1. BaInAsO (No. 26): r2SCAN+rVV10 electron effective mass along the a axis 0.12 m₀, electron effective mass me* along the b direction 0.41 m₀, electron effective mass along [001] 0.66 m₀
2. CsV2AsO8 (P-3): r2SCAN electron effective mass in the ab plane 2.6 m₀, electron effective mass along [001] 36 m₀
3. nickel indium protactinium sulfide (NiInPaS₃) (No. 63): r2SCAN electron effective mass along the a axis 3.5 m₀, electron effective mass along [001] 13 m₀, electron effective mass me* along the b direction 25 m₀
4. Rb₂AgSbS₄ (No. 14): r2SCAN+rVV10 me* at 16° from the (100) plane normal 0.46 m₀, electron effective mass me* along the b direction 0.48 m₀, electron effective mass at 16° from the c axis 0.58 m₀
5. MnCO3 (Pnma): r2SCAN+U electron effective mass along [001] 1.4 m₀, electron effective mass along the a axis 1.4 m₀, electron effective mass me* along the b direction 4.4 m₀
6. Li₂MnV(PO₄)₂(OH)₂ (No. 2): r2SCAN+U me* at 11° from [111] 15 m₀
7. cadmium uranium fluoride (Cd₂UF₈) (No. 121): r2SCAN+U electron effective mass in the ab plane 13 m₀
8. rubidium strontium thorium sulfide (Rb₂SrThS₄) (No. 10): r2SCAN+rVV10 electron effective mass me* along the b direction 0.55 m₀, effective electron mass m*e (∥ [101]) 0.63 m₀, me* at 4° from [10−1] 2.6 m₀